{"formula": "HfNb2N", "sg": "#129", "xc": "TM", "remark": "doubtful: the average over energy may be far from the value at the Fermi level itself, and can even change the other way", "density of states within about 0.2 eV of the Fermi level [states/eV per atom]": 0.831}
{"formula": "ZnCuP2O7", "sg": "#1", "xc": "HISS", "volume [Å³ per atom]": 10.9}
{"formula": "Ge2PtSe6", "sg": "#12", "xc": "r2SCAN+rVV10", "energy of formation [eV per atom]": -0.31}
{"formula": "Mg6ZnAl", "sg": "#200", "xc": "MS-PBEl", "remark": "doubtful", "density of states within about 0.2 eV of the Fermi level [states/eV per atom]": 0.313}
{"formula": "W2SnS5Te", "sg": "#8", "xc": "r²SCAN", "hole mass (harmonic mean over directions) [m_e]": 0.531}
{"formula": "HfNbN2", "sg": "#59", "xc": "PET-OMat-S (machine-learned potential)", "energy of formation [eV per atom]": -1.40}
{"formula": "Ti3TaMoAl", "sg": "#139", "xc": "EAM (force field)", "remark": "doubtful: it relaxed to a cell whose proportions differ from the given one's by over 8%", "volume [Å³ per atom]": 17.3}
{"formula": "BaAlAs2O8", "sg": "#164", "xc": "r²SCAN", "volume [Å³ per atom]": 14.8}